First-principles data

Within DFT-PBEsol, the band of the wag of NH2 bonded to N and Ru (mixed with the N-N stretch of NH2 bonded to N and Ru; skeletal bend at Ru bonded to two N and two O; one mode per cell) at the reacting site after the step O-Ru(EtCp)* + N2H4 → O-Ru(NHNH2)* + EtCpH (earlier: Ru(EtCp)(dmpd) binds at O-H and loses dmpd as Hdmpd; dmpd = 2,4-dimethylpentadienyl) on α-cristobalite SiO2(101) with 4.9 single silanols per nm² (1.6 nm² cell) (remark: such values missed their lab check in r2SCAN+rVV10; the product may have lower forms) is found to have a harmonic normal-mode frequency of 1079 cm⁻¹. Within DFT-PBEsol, the band of the up-and-down vibration of H bonded to three Ru (one mode per cell) at the reacting site after the step Et* → CH2=CH2* + H* (earlier: Et is adsorbed alone) on clean Ru(0001) (1.0 nm² surface cell) (remark: such values missed their lab check in r2SCAN+rVV10; the product may have lower forms) is found to have a harmonic normal-mode frequency of 1120 cm⁻¹. Within RPBE at r²SCAN's lattice, a N_i-Fe_Ga pair in GaN (charge 0, Cs symmetry, local vibrational mode: the 2nd highest of 4, mainly a stretch of Fe-N) is found to have a mode frequency (harmonic) of 850 cm⁻¹. The band of the O-H stretch of hydrogen-bonded OH bonded to two Hf (2 modes per cell) at the reacting site before the step O-H* + SiH3(NSi2H6) → O-SiH3* + disilazane on hydroxylated (-111) surface of monoclinic HfO2 with 2.3 terminal OH/nm² and 2.3 bridging OH/nm² (1.3 nm² surface cell) was studied in r²SCAN+rVV10 (remark: such values missed their lab check in r2SCAN+rVV10), where its intensity-weighted mean harmonic frequency equals 3110 cm⁻¹ and its ν̃_harm with H replaced by ²H equals 2269 cm⁻¹. The band of the Si-H stretch of SiH bonded to three Si (one mode per cell) at the reacting site before the step Cl* + H* → HCl(g) (at the two atoms of one dimer (Si-Cl and Si-H)) on otherwise clean Si0.75Ge0.25(001)-2×1 (2.4 nm² surface cell) was studied in DFT-PBEsol, where its harmonic normal-mode frequency equals 2107 cm⁻¹. Within r²SCAN+rVV10, the band of the scissor of GeH2 bonded to Ge (mixed with the scissor of GeH2 bonded to two Ge; one mode per cell) at the reacting site after the step Ge2H6(g) → Ge2H5* + H* (at neighbouring atoms of two dimers in one row (bare Si and bare Ge)) on clean 2×1-reconstructed Si(001) surface (2.4 nm² surface cell) (remark: the product may have lower forms) is found to have a harmonic normal-mode frequency of 829 cm⁻¹ and a ν̃_harm with H replaced by ²H of 591 cm⁻¹. Within RPBE at r²SCAN's lattice, a C_N-C_N pair in AlN (charge +4, Cs symmetry, local vibrational mode: the only one, mainly a stretch of C-C) is found to have a mode frequency (harmonic) of 1727 cm⁻¹. Within r²SCAN+rVV10, the band of the bend of OH bonded to two Al (the 3rd highest in wavenumber of 4 such; one mode per cell) at the reacting site after the step O-SiMe3* + AlMe3 → O-AlMe2* + SiMe4 (earlier: SiMe3(NMe2) binds at O-H and loses NMe2 as HNMe2) on hydroxylated (0001) surface of α-Al2O3 at a bridging OH coverage of 15.3 nm⁻² (1.4 nm² surface cell) (remark: such values missed their lab check in r2SCAN+rVV10; the product may have lower forms; less sure, as it couples to atoms that were held) is found to have a harmonic normal-mode frequency of 813 cm⁻¹ and a ν̃_harm with H replaced by ²H of 640 cm⁻¹. A N_O-Ga_Zn pair in ZnO (charge 0, Cs symmetry, local vibrational mode: the 2nd highest of 4) was studied in DFT-r2SCAN (remark: its lab check passed, but had no case like this; may lie within the host's longitudinal optical band), where its mode frequency (harmonic) equals 612 cm⁻¹ and its localised-mode wavenumber in the harmonic approximation for ¹⁵N rather than ¹⁴N on the defect's N site equals 596 cm⁻¹. Within rev-vdW-DF2, the band of the wag of CH2 bonded to C and S (mixed with the rock of CH3 bonded to C; one mode per cell) at the reacting site after the step EtSH → SEt* + H* (EtSH dissociates at a bond to H) on clean W(110) (1.1 nm² surface cell) (remark: such values missed their lab check in r2SCAN+rVV10; the product may have lower forms) is found to have a harmonic normal-mode frequency of 1197 cm⁻¹. Within HSE06 at r²SCAN's lattice, P on Si's site next to a vacancy of Si in 4H-SiC (space group P63mc) (4H polytype, charge -2, C1 but nearly Cs symmetry, local vibrational mode: the 2nd highest of 3 found about its light atoms, mostly of atoms other than the defect's P, in a phonon gap) (remark: its lab check passed, but had no case like this) is found to have a mode frequency (harmonic) of 733 cm⁻¹. Within rev-vdW-DF2, the band of the rock of CH3 bonded to three Mo (mixed with the torsion of CH3 bonded to three Mo; the lower in wavenumber of 2 such; one mode per cell) at the reacting site after the step AlMe2(OiPr) → AlMe(OiPr)* + Me* on bare Mo(110) (1.1 nm² cell) (remark: such values missed their lab check in r2SCAN+rVV10; the product may have lower forms) is found to have a harmonic normal-mode frequency of 449 cm⁻¹. Zr on La's site next to interstitial H in hexagonal La2O3 (space group P-3m1) (charge +2, C1 symmetry, local vibrational mode: the highest of 3 found about its light atoms, mainly a stretch of O-H) was studied in DFT-r2SCAN (remark: the structure may be metastable in r2SCAN; further local modes may be missing; rough, as the stretch pulls hard on its neighbours), where its mode frequency (harmonic) equals 3176 cm⁻¹, its harmonic frequency with the defect's H replaced by D equals 2318 cm⁻¹ and its ¹⁸O-labelled mode wavenumber in the harmonic approximation (label replacing one ¹⁶O at 0.99 Å from the H of the defect) equals 3164 cm⁻¹. Within DFT-HSE06, N_S in tungstenite (WS2) (space group P6_3/mmc, No. 194) (2H polytype, at the measured lattice, charge -1, C3v symmetry, local vibrational mode: the highest of 3) is found to have a mode frequency (harmonic) of 611 cm⁻¹. Cl_Se in 2H-WSe2 (2H polytype, at the measured lattice, charge +1, C3v symmetry, local vibrational mode: the only one) was studied in DFT-PBEsol (remark: may lie within the host's longitudinal optical band), where its mode frequency (harmonic) equals 313 cm⁻¹. Within DFT-r2SCAN, C on S's site next to Cl on S's site in 2H-MoS2 (space group P63/mmc) (2H polytype, at the measured lattice, charge 0, C3v symmetry, local vibrational mode: the highest of 2, 2-fold degenerate) is found to have a mode frequency (harmonic) of 611 cm⁻¹, a harmonic frequency from the reduced set of displacements used to compare functionals of 614 cm⁻¹ and a harmonic vibrational wavenumber after ¹²C → ¹³C isotopic substitution of the defect's C of 588 cm⁻¹. The band of the bend of OH bonded to Ga (the higher in wavenumber of 2 such; one mode per cell) at the reacting site before the step O-H* + AlMe3 → O-AlMe2* + CH4 on amorphous InGaZnO4 with 6.9 OH per nm² (1.2 nm² cell) was studied in r²SCAN+rVV10 (remark: such values missed their lab check in r2SCAN+rVV10; one small patch, and a learned potential made the glass), where its harmonic normal-mode frequency equals 987 cm⁻¹ and its ν̃_harm with H replaced by ²H equals 732 cm⁻¹. The band of the antisymmetric Si-N stretch of N bonded to Hf and three Si (the lower in wavenumber of 2 such; one mode per cell) at the reacting site after the step N-H* + HfCl4 → N-HfCl3* + HCl on a-Si3N4 surface (4.3 NH2 nm⁻², 4.3 NH nm⁻²) (1.2 nm² surface cell) was studied in DFT-PBEsol (remark: such values missed their lab check in r2SCAN+rVV10; one small patch, and a learned potential made the glass; the product may have lower forms), where its harmonic normal-mode frequency equals 804 cm⁻¹.